Simulation summary

Zn₆Au₂Ca₃Sr (space group Pm, no. 6) / r2SCAN meta-GGA (remark: doubtful: the cells may differ in a second way, such as a distortion that only some of them made, so their differences needn't come from the stated change) / energy of mixing from Ca2AuZn3 and Sr2AuZn3 in the Cm structure: 8.444 meV/atom